Q: What does LDA on r2SCAN+rVV10 geometries give for a free-standing (010) film of 2 cation layers cut from polar orthorhombic (Pca21) HfO2 (polar axis c, in-plane lattice relaxed, with areas as cut, bare) (remark: not checked against measurements; the film left that phase as it relaxed, and what it became depends on the search)?
A: The surface excess energy per unit area relative to the parent crystal, averaged over both sides is 1.932 J/m2, the E − E(bulk monoclinic P21/c) is 1636.0 meV per cation and the magnitude of the vacuum-level offset between the two faces is 0.01 eV.

Task: estimate the LDA on r2SCAN+rVV10 geometries result for a free-standing (101) film of 8 cation layers cut from polar orthorhombic (Pca21) ZrO2 (polar axis c, with 3 × (O replaced by NH) on each face per 37 Å² cell, faces named by its polarization as cut) (remark: not checked against measurements; the film left that phase as it relaxed, and what it became depends on the search).
Answer: surface excess energy per unit area, averaged over the top and bottom surfaces and referenced to the crystal and free NH₃ and H₂O at 0 K 2.992 J/m2, energy above the monoclinic bulk (space group P21/c), with NH₃ and H₂O referenced to the free molecules at 0 K 905.7 meV per cation and ΔE_rxn of the bare slab with NH₃, evolving H₂O, per O exchanged for NH (negative if exothermic) 0.748 eV

Task: estimate the PBEsol on r2SCAN+rVV10 geometries result for a free-standing Hf₀.₅Zr₀.₅O₂ slab (parent phase: polar orthorhombic Pca21, orientation: (111), cation layers: 6) (polar axis: c, ordering: alternate Hf and Zr planes, adsorbates: none) (remark: not checked against measurements; includes the effect of the field from its faces' net charge).
Answer: surface excess energy per unit area relative to the parent crystal, averaged over both sides 1.380 J/m2 and E − E(bulk monoclinic P21/c) 381.0 meV per cation